Task: estimate the PBEsol+SOC result for NiNa2CuO4 (P2/m).
Answer: magnetic moment 0.32 μB/atom

Task: estimate the r2SCAN result for TiAg2Al (Fm-3m) (on the lattice of TiCu2Al).
Answer: elastic tensor component C44 157.3 GPa and Poisson's ratio (Hill) 0.403

Q: What does SCAN give for WCr2PtN (P4/mmm)?
A: The magnetic moment is 0.00 μB/atom.

Q: What does GAM give for FrAg2CuTe2 (C2/m, No. 12) (remark: doubtful: it relaxed to a cell whose proportions differ from the given one's by over 8%; without LO-TO splitting)?
A: The ω_max(Γ) is 231 1/cm.

Q: What does AM05 give for BaCu (Pnma, No. 62) (remark: doubtful: it includes the strain energy of another functional's geometry)?
A: The enthalpy of formation is 0.05 eV/atom.

Task: estimate the MS-B86bl result for Ni4CuAl3 (P4/mmm, No. 123) (keeping the Ni4AuAl3 lattice).
Answer: calculated band gap 0.00 eV

Task: estimate the r2SCAN result for Cu2InAlSe4 (Aem2, No. 39).
Answer: enthalpy of formation -0.62 eV/atom

Q: What does vdW-DF-C09 give for MgCd4SSe4 (R3m, No. 160) (keeping the MgZn4SSe4 lattice)?
A: The calculated smallest direct gap is 1.393 eV.

Task: estimate the LDA result for Mg3Pd4Ga2 (P-3m1, No. 164) ((0001) plane strained biaxially by +2.4%, remaining dimensions unchanged).
Answer: calculated band gap 0.00 eV

Q: What does MACE-MPA-0 (machine-learned potential) give for Hg2Cd3Se4Te (Imm2, No. 44) (+2% (100) biaxial strain)?
A: The strain energy per atom is 4.966 meV per atom and the average in-plane stress (σxx + σyy)/2 (tensile > 0) is 1.250 GPa.

Q: What does LDA give for PuOs2 (P63/mmc)?
A: The DOS near EF (about ±0.4 eV) is 2.142 states/eV per atom, the spin polarization near the Fermi level is 55.42 % and the highest spin magnetic moment among all atomic sites is 4.344 μB.

Task: estimate the EAM (force field) result for CoCu5 (C2/m, No. 12).
Answer: cell volume per atom 11.7 Å³/atom

Q: What does HSE06 give for AgGaSe2 (Ibam) (remark: doubtful: it relaxed to a cell whose proportions differ from the given one's by over 8%)?
A: The enthalpy of formation is -0.49 eV/atom.
Experimentally, AgGaSe2 (I-42d) has a formation enthalpy of -239.4 kJ/mol (298 K, EMF).

Q: What does PBEsol give for HfMoZr4N6 (Pm, No. 6) ([001] axis strained by +2.4%, remaining dimensions unchanged)?
A: The DOS near EF (about ±0.4 eV) is 0.341 states/eV per atom, the strain energy per atom is 8.764 meV per atom and the uniaxial tensile stress (negative in compression) is 10.03 GPa.

Q: What does HSE06 give for Co6PtNi (C2/m, No. 12) (uniaxial strain ε = +1.2% along [100])?
A: The DOS near EF (about ±0.2 eV) is 0.387 states/eV per atom, the spin polarization near the Fermi level is -47.98 % and the highest spin magnetic moment among all atomic sites is 2.081 μB.

Task: estimate the PET-OMat-S (machine-learned potential) result for MnCu4Cd5 (P4/mmm).
Answer: polycrystalline shear modulus in the Voigt-Reuss-Hill approximation 23.88 GPa, modulus of elasticity (Hill average) 65.23 GPa, elastic tensor component C11 94.07 GPa, elastic tensor component C12 69.50 GPa, elastic tensor component C13 78.76 GPa and elastic tensor component C33 85.32 GPa

Task: estimate the MACE-MPA-0 (machine-learned potential) result for Fe4Pt3Pd (Pmmm, No. 47).
Answer: compression modulus 196 GPa

Task: estimate the PBEsol result for GaAl3BAs5 (R3m, No. 160).
Answer: cell volume per atom 21.1 Å³/atom

Task: estimate the mBEEF result for Ti5CrMn6 (Immm, No. 71).
Answer: DOS near EF (about ±0.4 eV) 0.972 states/eV per atom

Task: estimate the PET-MAD-S 1.6 (machine-learned potential) result for L12 NbCo3 (Pm-3m) (+1.6% uniaxial strain along [001]).
Answer: cell volume per atom 11.8 Å³/atom

Q: What does r2SCAN+rVV10 give for HfTiAsSb (P3m1, No. 156) (P3m1 atomic arrangement with 25% mixed pairs)?
A: The DOS near EF (about ±0.4 eV) is 0.566 states/eV per atom.

Task: estimate the r2SCAN-L result for Li3NbO4 (I-42m) (remark: doubtful).
Answer: hole effective mass (harmonic mean over directions) 2.350 m_e

Q: What does r2SCAN give for YCuGeS3 (P2_1/m, No. 11)?
A: The average electron effective mass is 0.95 m_e.

Task: estimate the LDA result for PNS2Cl6 (Immm).
Answer: calculated band gap 1.53 eV